DFT results

Calculations on Al₂Sr₂O₅ (Ima2) (compare: mixture) with LDA against the same mixture yield a LDA energy relative to the mixture of competing phases of 1 meV per atom.

With LDA against the same mixture, we obtain for Pd₈Ca₂As (P4/mmm) (compare: mixture) a LDA energy relative to the mixture of competing phases of 32 meV per atom.

Calculations on anosovite-type tantalum(V) nitride (compare: mixture) with LDA against the same mixture yield a LDA energy relative to the mixture of competing phases of 17 meV per atom.

Calculations on lead molybdenum sulfide Chevrel phase (compare: mixture) with LDA against the same mixture yield a LDA energy relative to the mixture of competing phases of 16 meV per atom.

With LDA against the same mixture, we obtain for Ir₃Si (I4/mcm) (compare: mixture) a LDA energy relative to the mixture of competing phases of 2 meV per atom.

With LDA against the same mixture, we obtain for BaNa₄O₃ (R3̄) (compare: mixture) a LDA energy relative to the mixture of competing phases of 50 meV per atom.

Calculations on Sn₃NiBa (I4mm) (compare: mixture) with LDA against the same mixture yield a LDA energy relative to the mixture of competing phases of -36 meV per atom.